Calculated properties

Crystal & Symmetry & Case & Functional & Remark & Result \\
\hline
Cu2Ga2SeTe3 & C2 & - & HSE06 & without LO-TO splitting & highest-frequency Γ mode without LO–TO splitting 227 cm^-1 \\
Lu2AsBi & R-3m & -1.2% (0001) biaxial strain & HSE06 & - & V/N 26 A^3/atom \\
In6AlP7 & I-4m2 & - & PBEsol & - & vt (polycrystal) 2.741 km/s; Debye temperature (elastic) 313.0 K \\
ScTiAl6 & Fm-3m & - & HSE06 & - & calculated energy band gap 0.0 eV \\